Simulation summary

Hf3N2O3 (Cmcm), P = 2 GPa / DFT (PBE) / lattice constant a 4.033 Å / lattice parameter b 10.50 Å / lattice constant c 10.52 Å / D_calc 9.117 g/cc / average nearest-neighbour interatomic distance 2.086 Å / distance from hafnium to the closest atom in its first coordination shell 2.065 Å
NaBiSn2O6 (P4mm), P = 3 GPa / r2SCAN meta-GGA / lattice constant a 5.712 Å / lattice constant c 4.055 Å / D_calc 7.096 g/cc / average nearest-neighbour interatomic distance 2.095 Å / distance from sodium to the closest atom in its first coordination shell 2.586 Å / maximum first-shell Na–neighbour separation r_max 2.882 Å